First-principles data

[optB88-vdW//rev-vdW-DF2] reaction cyclo[C(CHC)CCCHCH]* → cyclo[CCCCHCH]* + CHC* on Ru(10-15) precovered with 8.9 O per nm², 1.35 nm² cell (remark: the same calculation in rev-vdW-DF2 missed its lab check on clean surfaces' barriers; the layer rearranges into a higher form than its reference, and a lower one may exist; the search may have missed a lower arrangement of the layer): barrier height from the adsorbed reactant to the transition state = 1.52 eV, Ea,rev (from separately adsorbed products) = 0.78 eV, ΔETS relative to the clean surface (gas-phase reference for both) = 2.12 eV